First-principles data

PBEsol run on AgTl2I3 (R-3), Te substituting for I (1-fold site), 1 in 18 finished: substitution energy = 1.8 eV